Simulation summary

Crystal, Symmetry, System, Method, Remark, Result
"the aqueous cleavage of the Si-Si bond of SiH2-Si on an edge of a ten-atom cage cut from silicon and capped with H, as on a (100) face (a cluster model of silicon) by HF", -, "3 further explicit waters, etchant at 1 mol/L, direct path with no adduct", r2SCAN-D4/SMD//B3LYP-D4, this method missed its lab check, "Gibbs energy barrier at 25 °C (largest rise from the reactants or any minimum reached first) 106.6 kJ/mol; log10 of the Eyring rate per bond in s⁻¹ (25 °C, 1 mol/L of etchant) -5.9"
β-Ga2O3, C2/m, "C on O's site next to Ti on Ga's site, in its lowest form at each charge", hybrid DFT (HSE06), the pair may not be bound; not checked against measurements, "lowest principal value of the elastic dipole (positive if it expands the crystal) (charge +3, Fermi level at the valence band top) 0.4 eV; middle principal value of the elastic dipole (positive if it expands the crystal) (charge +3, Fermi level at the valence band top) 12.4 eV; highest principal value of the elastic dipole (positive if it expands the crystal) (charge +3, Fermi level at the valence band top) 19.7 eV"
clean AlN(10-10) slab, -, "Si atom (in F3Si; bonded to 3 F, and to N of the surface) of reacted SiF4 (split into F3Si (on Al and N) and F (on Al)), coverage 1.08 × 10¹⁴ cm⁻²", HSE06 ΔSCF on r2SCAN+rVV10 geometries, "its lab check passed, but had no case like this; other products may be lower", "core-level Si 2p3/2 binding energy (from the vacuum level of the adsorbate-free surface, calibrated to one measured line) 109.13 eV"
"short-circuited Ni/o-Hf0.5Zr0.5O2/Ni heterostructure (polar Pca2_1 phase, all layers (001)-oriented)", -, "8-cation-plane slab with ordered cations, fcc Ni epitaxially strained to the slab, atomically abrupt contacts, no domain walls, zero of polarization at cubic fluorite", PBEsol on r2SCAN+rVV10 geometries, the same calculation in r2SCAN+rVV10 missed its lab check; includes any change in the interface's bonding, change in the electron barrier on polarization switching (pointing away from the electrode minus toward it) -0.16 eV
gas-phase reaction e + MoFCl4 → MoFCl3 + Cl⁺ + 2e, -, -, ωB97M-V//ωB97X-D3(BJ), not checked against measurements, thermochemical threshold energy at 0 K 14.92 eV
"SiOₓ (amorphous, x = 1.5, cell formula Si44O66)", -, "reaction Si-Si + NH3 → Si-NH2 + H-Si of one molecule with one Si-Si bond, at one 2.42 Å bond picked for a low transition state, with the attacked Si bonded to 2 O and 2 Si, and the leaving Si to 2 O and 2 Si at angles of 101°, 105° and 125° to the bond, in the product", r2SCAN+rVV10, the glass is a bond-switching model, Bader charge of the attacked Si 2.39 e; Bader charge of the leaving Si 2.19 e; Bader charge of the molecule's N -1.65 e; Bader charge of the transferred H -0.67 e
antipolar Pbca HfO2 doped with 6.25 cat.% Ce that successively fills adjacent cation planes perpendicular to the b axis of the polar phase, -, unstrained Hf30Ce2O64 supercell, DFT (LDA), -, shortest edge of the pseudocubic cell 4.980 Å; middle edge of the pseudocubic cell 5.025 Å; longest edge of the pseudocubic cell 5.196 Å
dissociation of adsorbed CH3CH(CH2)NC(CH3)NCH(CH3)CH3 into adsorbed CH3CH(CH)NC(CH3)NCH(CH3)CH3 and H on Co(0001), -, -, r2SCAN+rVV10//rev-vdW-DF2, the same calculation in rev-vdW-DF2 missed its lab check; its magnetic state may differ from rev-vdW-DF2's, activation barrier from the adsorbed reactant 0.83 eV
hydroxylated α-Al2O3(0001) surface (15.3 bridging OH nm⁻²), -, "reaction O-H* + (O)2AlEt* → (O)3Al* + C2H6 (later ligand exchange; following O-H* + AlEt3 → O-AlEt2* + C2H6 and then O-H* + O-AlEt2* → (O)2AlEt* + C2H6; the grafted Al is bonded to one Al, two O and one OH of the surface), cell cross-section 1.37 nm² parallel to the surface", rev-vdW-DF2//r2SCAN+rVV10, not checked against measurements, "reaction energy (to the separated products) 1.64 eV; reaction energy (to the separated products, at the best site found) 1.31 eV"
Cl-elimination step SiCl2N(C(CH3)(NCH3))(CH3)(ad) → SiClN(C(CH3)(NCH3))(CH3)(ad) + Cl(ad) on the Ni termination of δ-Ni2Si(100) (axis convention b < a < c), -, -, rev-vdW-DF2, -, Si-Cl distance in the transition state (breaking bond) 3.32 Å; magnitude of the transition state's imaginary frequency (rigid slab) 25 cm-1; net Bader charge on the adsorbate in the transition state -0.54 e; zero-point correction to the forward barrier -0.01 eV
"In-Ga-Zn oxide (amorphous, 4:1:1 metal atomic ratio)", -, "O atom (bonded to 2 Ga and 1 Zn; 2.28 Å from the defect) at an O vacancy (charge +2; the missing O was bonded to 3 In and 1 Ga; nearest metals In at 2.2 Å, Ga at 2.2 Å, In at 2.4 Å, In at 2.7 Å and Zn at 3.0 Å)", DFT (r2SCAN), such values missed their lab check; a learned potential made the glass; includes a lasting rearrangement of the glass, quadrupole coupling C_Q of ¹⁷O 4.66 MHz; field-gradient asymmetry η 0.44
cleavage of the Si–Si bond in the Si cluster model Si(SiH3)(OH)F-SiH3 by aqueous HF2⁻, -, "explicit solvation by 3 further H2O, 1 mol dm⁻³ etchant, by an associative mechanism", B3LYP-D4/C-PCM, this method missed its lab check, Gibbs energy rise at 25 °C (between the two points that set ωB97M-V's barrier) 75.5 kJ/mol
SiCl* dissociation to Cl* and Si* on the Mo(321) surface, -, -, RPBE//rev-vdW-DF2, the saddle is mainly another motion than the bond's breaking, activation barrier from the adsorbed reactant 0.03 eV
gaseous AlHI, -, name: hydridoiodoaluminium, ωB97M-V//ωB97X-D3(BJ), -, Al 3p share of the extra electron's orbital in the relaxed anion 36 %; Al 3s share of the extra electron's orbital in the relaxed anion 34 %; H 1s share of the extra electron's orbital in the relaxed anion 13 %; I 5p share of the extra electron's orbital in the relaxed anion 13 %; share of the extra electron's orbital in the relaxed anion that lies outside the free atoms' occupied shells 4 %; root-mean-square radius of the extra electron's orbital in the relaxed anion 2.1 Å
the reaction MoH2Cp2* → MoH2(Cp)* + (Cp)* on Mo/N-terminated β-Mo2N(001), -, -, RPBE//rev-vdW-DF2, this method puts whole depositions too far uphill, reaction energy (each species adsorbed separately) -0.51 eV
isolated system of one neutral beryllium atom and one neutral iridium atom, -, putative electronic ground state, scalar-relativistic r2SCAN, -, highest occupied orbital energy (1 Å apart) -4.89 eV; highest occupied orbital energy (1.1 Å apart) -5.27 eV; highest occupied orbital energy (1.2 Å apart) -5.20 eV; highest occupied orbital energy (1.3 Å apart) -5.67 eV; highest occupied orbital energy (1.4 Å apart) -5.41 eV; highest occupied orbital energy (1.5 Å apart) -5.21 eV
hydrolytic Si–C scission aided by NH3(aq) in the Si(OSiH3)3-CH3 cluster representing a low-k SiCOH dielectric, -, "explicit solvation by 3 further H2O, 1 mol dm⁻³ etchant, by an associative mechanism", ωB97M-V/C-PCM//B3LYP-D4, this method missed its lab check, "Gibbs energy barrier at 25 °C (largest rise from the reactants or any minimum reached first) 175.6 kJ/mol; log10 of the Eyring rate per bond in s⁻¹ (25 °C, 1 mol/L of etchant) -18.0"
(2×2)-O_hcp/Ru(0001) at θ_O = 0.25, -, "I atom (in ISi; bonded to Si) of reacted SiI4 (split into ISi (on O and Ru) and 3 × I (on Ru)), coverage 0.99 × 10¹⁴ cm⁻²", RPBE ΔSCF on r2SCAN+rVV10 geometries, "its lab check passed, but had no case like this; other products may be lower", "core-level I 3d5/2 binding energy (from the Fermi level, calibrated to one measured line) 619.54 eV"
"bare Si(100), with buckled dimers (p(2×2))", -, "surface Si atom (bonded to 3 Si, and to N of the adsorbate; 0.4 Å below the adsorbate-free surface's top heavy atom; one of 2 alike) beside intact adsorbed Zr(NMe2)4, coverage 0.85 per nm²", HSE06 ΔSCF on r2SCAN+rVV10 geometries, "its lab check passed, but had no case like this", "core-level Si 2p3/2 binding energy (from the vacuum level of the adsorbate-free surface, calibrated to one measured line) 104.80 eV; core-level Si 2p3/2 binding-energy shift (relative to the substrate's own line) 0.51 eV"
the gas-phase dissociative electron attachment e⁻ + ZnCl2(OMe2) → ZnCl2⁻ + Me2O, -, -, PBE0-D3(BJ)//ωB97X-D3(BJ), not checked against measurements, thermochemical threshold energy at 0 K -0.45 eV
wurtzite GaN, P63mc, "W on Ga's site, charge +3, atom: N with 1 W at 1.88 Å and 3 Ga at 2.08 Å, 1.9 Å from the defect", HSE06 ΔSCF on r2SCAN geometries, such values missed their lab check, core-level N 1s binding-energy shift (relative to the perfect crystal) 2.22 eV
aqueous-phase attack of the H2F3⁻ ion that cleaves the Si–N bond of Si(OH)3-NHSiH3 (a cluster representing silicon nitride), -, "explicit solvation by 3 further H2O, 1 mol dm⁻³ etchant, by an associative mechanism", ωB97M-V/C-PCM//B3LYP-D4, this method missed its lab check, "Gibbs energy of the reactant complex relative to the separated reactants (25 °C) 10.8 kJ/mol; Gibbs energy of the first transition state relative to the separated reactants (Si-F forms, 25 °C) 59.5 kJ/mol; Gibbs energy of the intermediate relative to the separated reactants (adduct, 25 °C) -4.9 kJ/mol; Gibbs energy of the second transition state relative to the separated reactants (Si-N breaks, 25 °C) -2.1 kJ/mol; Gibbs energy of the product complex relative to the separated reactants (25 °C) -31.8 kJ/mol"
tungsten (W), "Im-3m, #229", "carbon interstitial defect, ground-state site, C–W coordination number 6, carbon uptake from CH4 with H2 evolution", r2SCAN+rVV10 on rescaled r2SCAN geometries, the same calculation in r2SCAN missed its lab check on heats of solution, solution energy (without zero-point energy) 3.28 eV; solution energy (with zero-point energy from r2SCAN) 2.74 eV
gas-phase dissociative electron attachment e⁻ + In(tBu)3 → In(tBu)2⁻ + tBu, -, -, PBE0-D3(BJ)//ωB97X-D3(BJ), not checked against measurements, thermochemical threshold energy at 0 K 0.55 eV